Computed values

With SOGGA, we obtain for hafnium substituting for yttrium in rhombohedral Y$_{2}$CuSe (space group R$\bar{3}$m, rhombohedral) (1 in 14) a N(E) within ~0.4 eV of E$_{F}$ of 0.690 states/eV per atom. With DFT-HSE06, we obtain for lanthanum substituting for strontium in tetragonal Ba$_{2}$SrIn (space group P4/mmm, tetragonal) (1 in 8) a N(E) within ~0.4 eV of E$_{F}$ of 0.946 states/eV per atom. With DFT-r2SCAN, we obtain for a neutral iron antisite on the cobalt site (next to 4 Co, 2 Fe, 2 Mn and 4 Ni) in monoclinic MnFe$_{2}$Co$_{3}$Ni$_{6}$ (space group P2/m, monoclinic) (24-atom cell) a N(E) within ~0.4 eV of E$_{F}$ of 0.667 states/eV per atom, a spin polarization near E$_{F}$ of -57.15 %, a M$_{tot}$ per cell of 38.26 Bohr magnetons and a largest single-site spin moment (m$_{max}$) of 3.477 Bohr magnetons. Calculations on the neutral germanium vacancy in trigonal V$_{6}$Ge$_{2}$P (space group P31m, trigonal) (27-atom cell) with HISS yield a N(E) within ~0.4 eV of E$_{F}$ of 0.434 states/eV per atom. Calculations on molybdenum substituting for tantalum in orthorhombic TaTi$_{3}$Si$_{2}$Ge$_{2}$ (space group Pmm2, orthorhombic) (1 in 4) with DFT-r2SCAN yield a N(E) within ~0.4 eV of E$_{F}$ of 0.523 states/eV per atom. Calculations on neutral interstitial carbon in tetragonal Ca$_{8}$As$_{5}$Se (space group I$\bar{4}$, tetragonal) (28-atom cell) with DFT-PBEsol yield a N(E) within ~0.4 eV of E$_{F}$ of 0.221 states/eV per atom. With DFT-PBEsol, we obtain for the neutral silicon vacancy (site 2 of 5) in monoclinic Zr$_{2}$Ti$_{6}$Si$_{7}$Ge (space group Cm, monoclinic) (32-atom cell) a N(E) within ~0.4 eV of E$_{F}$ of 0.535 states/eV per atom. With r²SCAN+rVV10, we obtain for MgAgSn (space group I4/mmm) a N(E) within ~0.4 eV of E$_{F}$ of 0.330 states/eV per atom. With DFT-PBEsol, we obtain for Al substituting for Mg in MgPt2 (space group I41/amd) (1 in 8) a N(E) within ~0.4 eV of E$_{F}$ of 0.442 states/eV per atom. Calculations on iron substituting for manganese in tetragonal MnAg$_{3}$Se$_{4}$ (space group I$\bar{4}$2m, tetragonal) (1 in 4) with DFT-PBEsol yield a N(E) within ~0.4 eV of E$_{F}$ of 0.511 states/eV per atom, a spin polarization near E$_{F}$ of 42.75 %, a M$_{tot}$ per cell of 9.315 Bohr magnetons and a largest single-site spin moment (m$_{max}$) of 2.618 Bohr magnetons. With r²SCAN+SOC, we obtain for tetragonal Au$_{5}$CuBi (space group P4/mmm, tetragonal) a N(E) within ~0.4 eV of E$_{F}$ of 0.353 states/eV per atom. Calculations on molybdenum substituting for tantalum (12-fold site) in orthorhombic Ta$_{3}$B$_{4}$ (space group Immm, orthorhombic) (1 in 15) with DFT-HSE06 yield a N(E) within ~0.4 eV of E$_{F}$ of 0.239 states/eV per atom. Calculations on tetragonal ordered PuSb$_{0.5}$P$_{0.5}$ (space group P4/mmm, tetragonal) with DFT-PBEsol yield a N(E) within ~0.4 eV of E$_{F}$ of 3.242 states/eV per atom, a spin polarization near E$_{F}$ of 96.49 %, a largest single-site spin moment (m$_{max}$) of 4.730 Bohr magnetons and a ΔE$_{mix}$ vs. Fm$\bar{3}$m PuSb and Fm$\bar{3}$m PuP of 141.6 meV atom⁻¹. Calculations on ScOsGe (space group P-62m) with MS-PBEl yield a N(E) within ~0.4 eV of E$_{F}$ of 0.281 states/eV per atom. With DFT-PBEsol, we obtain for a neutral La-on-Zn antisite in La3ZnO (space group Imma) (30-atom cell) a N(E) within ~0.4 eV of E$_{F}$ of 0.823 states/eV per atom. With r²SCAN+rVV10, we obtain for Mn substituting for Ti in ZrTiAs2 (space group P63mc) (1 in 8) a N(E) within ~0.4 eV of E$_{F}$ of 0.457 states/eV per atom, a spin polarization near E$_{F}$ of 3.75 %, a M$_{tot}$ per cell of 4.342 Bohr magnetons and a largest single-site spin moment (m$_{max}$) of 4.076 Bohr magnetons.